wurtzite ZnS (P6$_{3}$mc), uniaxial strain ε = -2% along [11$\bar{2}$0] by DFT (PBEsol) -> static dielectric constant κ 9 [experiment: unstrained ZnS (zincblende, F-43m): static permittivity 8.1]
Al2AsSb (P3m1) by DFT (r2SCAN) (remark: doubtful) -> static dielectric constant κ 11
trigonal Li$_{2}$SnF$_{6}$ (P$\bar{3}$1m), uniaxial strain ε = +0.5% along [11$\bar{2}$0] by DFT (r2SCAN) -> static dielectric constant κ 7
trigonal HgO (P3$_{2}$21) by r²SCAN+D3(BJ)-ATM -> static dielectric constant κ 10 [experiment: HgO (red, Pnma): static permittivity 12.6 (298 K, at 100 kHz)]
wurtzite ZnSe by DFT (PBE) (remark: doubtful) -> static dielectric constant κ 10 [experiment: ZnSe (F-43m): static permittivity 9.2 (300 K)]
rhombohedral GaAlPAs (R3m) by DFT (PBEsol) (remark: doubtful) -> static dielectric constant κ 13
tetragonal SiO$_{2}$ (I4$_{1}$/amd), +1.5% equibiaxial strain in (100) by DFT (PBEsol) -> static dielectric constant κ 9 [experiment: unstrained SiO2 (amorphous, vitreous silica): static permittivity 3.8 (293 K)]
rhombohedral BaTiO$_{3}$ (R3m), biaxially strained by +4.5% in the (0001) plane, cell otherwise fixed by DFT (PBEsol) -> static dielectric constant κ 30 [experiment: unstrained BaTiO3 (trigonal, R3m): static permittivity 500 (173 to 203 K, approximate, below 1e8 Hz)]
rutile (TiO$_{2}$), -1% equibiaxial strain in (001) by r²SCAN+D3(BJ) -> static dielectric constant κ 226 [experiment: unstrained TiO2 (rutile, P42/mnm): static permittivity 85 (microwave substrate)]
hexagonal Y$_{2}$ScAlO$_{6}$ (P$\bar{6}$m2), under an applied pressure of 6 GPa by DFT (PBEsol) -> static dielectric constant κ 17
double perovskite Sr$_{2}$AlSbO$_{6}$, uniaxial strain ε = +2.25% along [110] by DFT (PBE) -> static dielectric constant κ 23
cubic Cs$_{3}$AlF$_{6}$ by DFT (PBEsol) -> static dielectric constant κ 12
cubic Na$_{3}$CuCl$_{4}$ (P$\bar{4}$3m) by DFT (PBE) -> static dielectric constant κ 5
orthorhombic ordered Si$_{0.5}$Ge$_{0.5}$O$_{2}$ (Cmmm), lattice parameters set to TiGeO$_{4}$ values by DFT (PBE) (remark: doubtful) -> static dielectric constant κ 84
rhombohedral SrCN$_{2}$ (R$\bar{3}$m), lattice parameters set to CaCN$_{2}$ values by DFT (PBE) -> static dielectric constant κ 7
tetragonal Li$_{4}$BN$_{2}$Cl (P4/mmm) by DFT (PBEsol) -> static dielectric constant κ 5